DFT results

With GGA-PBEsol, we obtain for Zr segregant at the O-terminated Rh(111)/SiO2(0001) coincidence interface (SiO2 as α-quartz) (one solute atom per 0.81 nm², with SiO2 strained -1.5% and -1.5% to fit a 13:4 surface-cell match at 13.9° rotation) (remark: not checked against measurements; an idealized interface, with no sites tried inside the SiO2) a segregation energy from a substitutional site in bulk Rh (negative if bound) (most stable site) of -3.64 eV.
With transition-state theory on r2SCAN+rVV10, we obtain for the reaction O-H* + GeCl4 → O-GeCl3* + HCl (first ligand exchange) on hydroxylated α-Al2O3(0001) with 15.3 bridging OH per nm² (in-plane supercell area of 1.37 nm²) (remark: this method missed its lab check on barriers) a log10 of the rate constant of crossing the barrier in s⁻¹ (from the adsorbed state, 300 °C) of 7.3 and a log10 of the rate constant of crossing the barrier in s⁻¹ (from the adsorbed state, 400 °C) of 8.0.
Calculations on La on C's site in C (space group Fd-3m) (neutral, 1 unpaired electron) with r²SCAN (remark: rough, as its electronic state depends on the k-points; the force constants are rough) yield a stretching force constant between La and C (the nearest C) of 23.6 eV/Å² and a stretching force constant between La and C (the 2nd to 4th nearest C) of 22.1 eV/Å².
Calculations on vacancy-assisted La migration in NiSi2 (space group Fm-3m) (on the Si sublattice, in a pair with one Si vacancy) with r²SCAN yield a Bader charge of La (at the transition state) of 1.44 e, a magnetic moment of La (at the transition state) of 0 μB, a relaxation volume (at the transition state) of 8.1 Å³, a shortest La-Ni distance (at the transition state) of 2.65 Å and a shortest La-Si distance (at the transition state) of 2.89 Å.
With r2SCAN+rVV10//rev-vdW-DF2, we obtain for the reaction Ir(C2H4)2(Cp)* → Ir(cyclo[CCHCHCHCH])(C2H4)2* + H* on Ir(211) (remark: this method puts whole depositions too far uphill; an adsorbate's ring lies on the surface, and has nearly left its metal) a reaction energy (each species adsorbed separately) of -0.85 eV.
Calculations on the reaction HCl* → Cl* + H* on Ru/Si-terminated CsCl-type RuSi(110) precovered with 6.2 P per nm² (in-plane cell area 0.97 nm²) with rev-vdW-DF2 (remark: this method missed its lab check on clean surfaces' barriers) yield an activation barrier from the adsorbed reactant of 0.26 eV and an energy of the transition state relative to the gas-phase reactant of -0.01 eV.
With HSE, we obtain for the Y-Y pair (YHf–YZr) in HfZrO4 (space group Pc) (polar orthorhombic phase, Hf and Zr in alternate (001) planes, charge -1, spin 1/2, about C1 symmetry, nucleus: Y with 7 O at 2.20 to 2.34 Å, part of the defect, 3.9 Å from the atom with the most spin) (remark: this charge is never the stable one; the isotropic part lacks core polarization) an isotropic ⁸⁹Y hyperfine coupling a of 0.54 MHz and an axial ⁸⁹Y hyperfine coupling b (A∥ = a + 2b) of -0.05 MHz.
Calculations on VN (space group Fm-3m) (stretched along [100], otherwise unconstrained) with r²SCAN (remark: in r2SCAN the structure is unstable, or nearly so, even before it's strained; run without spin, though a magnetic state lies lower at the highest stress) yield a transverse strain (perpendicular to the load and to [010], at 1% tensile strain) of -0.2 %, a transverse strain (perpendicular to the load and to [010], at 2.5% tensile strain) of -0.5 %, a transverse strain (perpendicular to the load and to [010], at 5% tensile strain) of -0.9 %, a transverse strain (perpendicular to the load and to [010], at 7.5% tensile strain) of -1.4 %, a transverse strain (perpendicular to the load and to [010], at 10% tensile strain) of -1.8 % and a transverse strain (perpendicular to the load and to [010], at 12.5% tensile strain) of -2.1 %.
Calculations on a single H₂O (molecular or dissociated into 2 OH) in a-InGaO (In:Ga = 2:1) (electron chemical potential at the conduction band bottom, against H2O vapour) with r²SCAN (remark: a learned potential made the glass; not checked against measurements, and a related check on crystals missed; without dispersion) yield a standard deviation over sites beside voids of the formation energy (charge 0, as two hydroxyls) of 0.37 eV and a standard deviation over sites beside voids of the formation energy (charge 0, as a whole molecule) of 0.53 eV.
With GGA-PBEsol, we obtain for the band of the symmetric N-H stretch of weakly hydrogen-bonded NH2 bonded to Si (one mode per cell) at the reacting site after the step N-H* + N-HfCl3* → (N)2HfCl2* + HCl (earlier: HfCl4 binds at N-H and loses Cl as HCl) on β-Si3N4(0001) (NH2: 6.0 nm⁻², NH: 6.0 nm⁻²) (in-plane cell area of 1.5 nm²) (remark: not checked against measurements; another conformer than in r2SCAN+rVV10; the product may have lower forms) an infrared intensity (per cell, field normal to the surface) of 1.4 km/mol.
Calculations on Al(CH3CH(CH2)CH3)3 adsorbed on Al-terminated Ni2Al3(10-11) with detailed balance with unit sticking on r2SCAN+rVV10//rev-vdW-DF2 (remark: the same calculation in rev-vdW-DF2 missed its lab check on binding energies; some starts fell apart, so it may be short-lived) yield a log10 of the desorption rate constant in s⁻¹ (200 °C) of 2.2, a log10 of the desorption rate constant in s⁻¹ (300 °C) of 5.1 and a log10 of the desorption rate constant in s⁻¹ (400 °C) of 7.1.
Calculations on monoclinic (P21/c) ZrO2 with uncompensated vacancies on 1.56% of the O sites (clamped to the polar phase's (111) plane at +2% biaxial strain, in its own lowest orientation, Zr32O63 cell) with GGA-PBEsol (remark: not checked against measurements) yield an energy relative to the polar Pca21 film of -18.9 meV per formula unit.
Calculations on an O atom (bonded to 1 Ga and 2 Zn at 1.83 to 1.93 Å) in amorphous ternary oxide containing gallium and zinc in a mole ratio of 1 to 2 (quenched, defect-free, sample ID 3) with r2SCAN with semicore states (remark: such values missed their lab check; a learned potential made the glass) yield a quadrupole coupling C_Q of ¹⁷O of 4.55 MHz.
Calculations on an F atom (bonded to 2 W of the surface; one of 3 alike) of the adsorbed product of the step WF4* → WF3* + F* (earlier: WF6 dissociates at its bond to F, then the fragment gives F to the face) on clean W(110) surface (at a coverage of 0.88/nm²) with r2SCAN ΔSCF on r2SCAN+rVV10 geometries (remark: not checked against measurements; the product may have lower forms) yield a core-level F 1s binding-energy shift (relative to F bonded to W in gaseous WF6, after adding the adsorbate-free surface's work function) of -4.06 eV, an initial-state part of the F 1s shift (relative to F bonded to W in gaseous WF6, after adding the adsorbate-free surface's work function) of -0.94 eV and a final-state (screening) part of the F 1s shift (relative to F bonded to W in gaseous WF6, after adding the adsorbate-free surface's work function) of -3.12 eV.
With r2SCAN-D4//ωB97X-D3(BJ), we obtain for the gas-phase dissociative ionization e⁻ + BMe(NMe2) → BMe + NMe2⁺ (rearranged) + 2 e⁻ (remark: not checked against measurements) a thermochemical threshold energy at 0 K of 10.32 eV.
Calculations on a Zn atom (neighbours O at 1.93, 2.03, 2.31 and 2.31 Å; H at 1.61 Å; nearest metal In at 3.16 Å; 1.61 Å from the defect) at an O vacancy with one H 3.5 Å away (charge -1; as H on metal; the missing O was bonded to 3 In and 1 Zn; the metals nearest to the vacant site are In at 1.9 Å, In at 2.2 Å, In at 2.2 Å, In at 2.4 Å and Zn at 2.9 Å) in In-Ga-Zn oxide (amorphous, 4:2:3 metal atomic ratio) with LAK on r2SCAN geometries (remark: such values missed their lab check; a learned potential made the glass; it may ionize in a larger cell; metals trap two of the electrons, and in HSE06 such forms are almost never as stable as charge +1) yield a quadrupole coupling C_Q of ⁶⁷Zn of 26.3 MHz and a field-gradient asymmetry η of 0.26.
Calculations on gaseous Ti(C5Me5)H3⁺ (doublet, rearranged, cation of: trihydrido(pentamethylcyclopentadienyl)titanium) with ωB97X-D3(BJ) yield a shortest Ti-C distance of 2.330 Å and a shortest Ti-H distance of 1.702 Å.
With r²SCAN, we obtain for the recoil ejection of GeBr from the surface of initially bare Ge(100), with buckled dimers (p(2×2)), then modified (added HBr: 0.8 per nm²) (kick along the outward normal to the group GeBr as a whole, which has 3 Ge-Ge bonds to the surface and whose Ge lies 2.23 Å below the highest atom, 1.28 nm² cell at 0 K) (remark: this method missed its lab check on differences between elements' cohesive energies) a frozen-atom removal energy (to take neutral GeBr far away with every atom frozen) of 5.02 eV.
With PBEsol ΔSCF on r2SCAN+rVV10 geometries, we obtain for a surface Ga atom (bonded to 3 O, and to I of the adsorbate; 0.1 Å below the adsorbate-free surface's top heavy atom; one of 2 alike) beside reacted SiH2I2 (split into SiH2 (on O) and 2 × I (on Ga)) on bare (010)-oriented β-Ga2O3 surface (at a coverage of 0.73/nm²) (remark: its lab check passed, but had no case like this; the surface is metastable, as it has a lower form; its calibration, in a metal, may not carry over; other products may be lower) a core-level Ga 2p3/2 binding energy (from the vacuum level of the adsorbate-free surface, calibrated to one measured line) of 1123.34 eV.
With r²SCAN, we obtain for an O atom (bonded to 3 In and 1 Zn; 3.47 Å from the defect) at an O vacancy (charge 0; the missing O was bonded to 2 In and 1 Zn; nearest metals Zn at 1.7 Å, In at 2.1 Å, In at 2.5 Å, Zn at 2.7 Å and In at 3.0 Å) in amorphous ternary oxide containing indium and zinc in a mole ratio of 5 to 1 (remark: not checked against measurements; a learned potential made the glass; it may ionize in a larger cell; with the core hole its sign may differ) an initial-state O 1s binding-energy shift (relative to its element's mean in the defect-free film) of 0.36 eV and an initial-state O 1s binding-energy shift (relative to the same atom without the defect) of 0.05 eV.
With LC-ωPBE-D3(BJ)/SMD//B3LYP-D4, we obtain for the attack of H3PO4(aq) that breaks the Si–N bond of Si(OH)3-NHSi(NH2)3 (a cluster representing silicon nitride) (with 3 extra explicit water molecules and 1 M etchant, via an associative route) (remark: this method missed its lab check; the change with temperature is unreliable; ωB97M-V's Si-N barriers are far below those from measured etch rates) a log10 of the Eyring rate per bond in s⁻¹ (80 °C, 1 mol/L of etchant) of 5.3 and a log10 of the Eyring rate per bond in s⁻¹ (160 °C, 1 mol/L of etchant) of 5.9.
With optB88-vdW//rev-vdW-DF2, we obtain for the reaction Ru(dmpd)2(g) + 13 O3(g) → Ru(s) + 14 CO2(g) + 11 H2O(g) (dmpd: 2,4-dimethylpentadienyl) (remark: this method missed its lab check, putting depositions too far uphill) an electronic reaction energy of -98.49 eV, a reaction free energy with each gas at 1 bar (200 °C) of -105.43 eV, a reaction free energy with each gas at 1 bar (300 °C) of -106.98 eV and a reaction free energy with each gas at 1 bar (400 °C) of -108.51 eV.
With HSE, we obtain for the Nb-F pair (Nb_Zr–F_i) in monoclinic ZrO2 (space group P21/c) (charge -1, spin 1/2, about C1 symmetry, nucleus: F with 3 Zr at 2.19 to 2.40 Å and 4 O at 2.29 to 2.45 Å, part of the defect, 3.31 Å from the atom with the most spin) (remark: in a test radical the isotropic part was over 25% off the all-electron value) a principal ¹⁹F hyperfine value (smallest in size) of 1.87 MHz, a principal ¹⁹F hyperfine value (middle in size) of -5.06 MHz, a principal ¹⁹F hyperfine value (largest in size) of -6.90 MHz and a core-polarization part of the isotropic ¹⁹F hyperfine coupling of -0.91 MHz.
With GGA-PBEsol, we obtain for a random distribution of Ag on the Co sublattice of CoSi2 (space group Fm-3m) (defect-to-lattice-site ratio 5.8:100, corresponding to 17% of the cobalt positions) a density of states at the Fermi level of 0.27 states/(eV atom).
With DD-PBE0 on HSE06 geometries, we obtain for the Nb-S pair (NbHf–SO) in monoclinic HfO2 (charge 0, spin 1/2, on the O site with 3 Hf at a mean 2.08 Å, about C1 symmetry, nucleus: O with 2 Hf at 2.07 to 2.08 Å and 1 Nb at 2.09 Å, 2.09 Å from the atom with the most spin) an isotropic ¹⁷O hyperfine coupling a of 2.40 MHz, an axial ¹⁷O hyperfine coupling b (A∥ = a + 2b) of -4.21 MHz and a net spin on the atom (in its Voronoi cell) of 0.038 electrons.
With rev-vdW-DF2, we obtain for the reaction Ni(tmeda)Cl2(g) + 1/2 Si2H6(g) → Ni(s) + tmeda(g) + SiCl2(g) + 3/2 H2(g) (tmeda: tetramethylethylenediamine) (remark: this method missed its lab check, putting depositions too far uphill) an electronic reaction energy of 0.39 eV, a reaction free energy with each gas at 1 bar (200 °C) of -1.26 eV, a reaction free energy with each gas at 1 bar (300 °C) of -1.56 eV and a reaction free energy with each gas at 1 bar (400 °C) of -1.86 eV.
Calculations on the first transition state in the aqueous cleavage of the Si-O bond of Si(OH)2-O in the ring Si(OH)2O(SiH2O)4 (a cluster model of SiO2) by two HF (3 further explicit waters, etchant at 1 mol/L, its parts already together, associative path; at this point: Si-F forms and 2 H transfers) with B3LYP-D4/C-PCM yield a Si-O distance (bond to the leaving group) of 1.673 Å, a magnitude of the imaginary frequency of 168 cm-1, a Si-F distance (forming bond) of 2.156 Å and an angle between the forming bond and the bond to the leaving group of 178 degrees.
Calculations on the Cl-H pair (Cl_Se–H_i) in 2H-WSe2 (space group P63/mmc) (2H polytype, at the measured lattice, charge 0, Cs symmetry, atom: the defect's H, with 1 W and 1 Cl as neighbours) with r²SCAN yield an on-site force constant (stiffest axis, with all other atoms held) of 20.7 eV/Å², an on-site force constant (middle axis, with all other atoms held) of 2.22 eV/Å², an on-site force constant (softest axis, with all other atoms held) of 1.54 eV/Å² and a harmonic zero-point energy with H less that with D of 68 meV.
With r2SCAN+rVV10, we obtain for the reaction NH3(g) → NH2* + H* (dissociative adsorption; NH2 goes to the Ga atom and H to the N atom) at two bonded surface atoms (bare Ga and bare N) on clean (10-10) surface of GaN strained in-plane by −1.5% (A = 1.28 nm² per surface cell) a Bader charge of the reacting Ga atom at the transition state of 1.69 e and a Bader charge of the reacting H atom at the transition state of 0.50 e.
Calculations on Ce-doped antipolar orthorhombic Pbca HfO2 with 12.5% of the cation sites occupied by Ce (coherent with the (001) plane of the polar phase at 0% biaxial strain, in its own most stable orientation, one SQS supercell (Hf28Ce4O64)) with r2SCAN+rVV10 (remark: not checked against measurements) yield an energy relative to the polar Pca21 film of -7.9 meV per formula unit.
Calculations on AlH(CH3)2* ⟶ AlH(CH3)* + CH3* on Al/Rh-terminated RhAl(110) with an F areal density of 11.9 atoms per nm² (in-plane cell area 1.01 nm²) with harmonic transition-state theory on RPBE//rev-vdW-DF2 (remark: the surface itself rearranges; an adsorbed state may be short-lived; it may split as it lands; the layer has a lower arrangement that the search missed; may include a further rebuilding of the surface; may be too fast, as any rise to the separated fragments isn't counted) yield a log10 of the forward rate constant in s⁻¹ (200 °C) of 11.3, a log10 of the forward rate constant in s⁻¹ (300 °C) of 11.6 and a log10 of the forward rate constant in s⁻¹ (400 °C) of 11.8.
With RPBE on rescaled r2SCAN geometries, we obtain for S at a vacancy trap site in Ta (space group P42/mnm) (energetically most favorable Ta site) (remark: not checked against measurements; includes the vacancy's move to another kind of site) a log10 of the vacancies per host atom needed to trap half of the S (100 °C) of -41.1, a log10 of the vacancies per host atom needed to trap half of the S (400 °C) of -23.0 and a log10 of the vacancies per host atom needed to trap half of the S (800 °C) of -14.6.